First-principles data

1. V₃Cu₄ (space group P6/mmm, no. 191): vdW-DF-cx E_form 0.23 eV atom⁻¹
2. ordered W₀.₂₅Mo₀.₇₅ (space group Cmmm, no. 65): GAM (remark: without LO-TO splitting) highest-frequency Γ mode without LO–TO splitting 274 cm^-1
3. Mg₃Pb₄S₇ (space group R-3m, no. 166), uniaxial [0001] strain of +2.25%, laterally clamped: GGA-PBEsol lowest zone-centre optic mode frequency (negative when imaginary) 30.02 cm^-1
4. Hf₅Ga₂C₃ (space group R-3m, no. 166), at 8 GPa: HSE06 calculated band gap 0.00 eV
5. YZnSbO (space group R-3m, no. 166): MACE-MPA-0 (machine-learned potential) bulk elastic modulus 64 GPa
6. sodium monouranate (space group I4/mmm, no. 139): r2SCAN+D3(BJ) (remark: without LO-TO splitting) highest-frequency Γ mode without LO–TO splitting 745 cm^-1
7. ordered Mg₀.₂Cd₀.₂Zn₀.₆S (space group R3m, no. 160), (0001)-plane biaxial strain: +2%, cell clamped out of plane: GGA-PBEsol (remark: without LO-TO splitting) highest-frequency Γ mode without LO–TO splitting 373 cm^-1
8. Sc₂ZrN₃ (space group Immm, no. 71), -1% uniaxial strain parallel to [010]: HSE12s (remark: without LO-TO splitting) highest-frequency Γ mode without LO–TO splitting 570 cm^-1
9. Pt₂Cu (space group C2/c, no. 15): HSE06 calculated band gap 0.00 eV
10. La₂YO₃ (space group P-3m1, no. 164), (0001)-plane biaxial strain: -1.2%: GGA-PBEsol density of states within about 0.2 eV of the Fermi energy 0.460 states/eV per atom, strain energy per atom 2.617 meV atom⁻¹, avg. in-plane stress (+ = tension) -2.255 GPa
11. Rh₂PtNiAl₄ (space group R-3m, no. 166): HISS lowest zone-centre optic mode frequency (negative when imaginary) 91.28 cm^-1
12. Ni₂AuCd (space group P4/mmm, no. 123), -1% uniaxial strain parallel to [100]: r²SCAN lowest zone-centre optic mode frequency (negative when imaginary) 90.86 cm^-1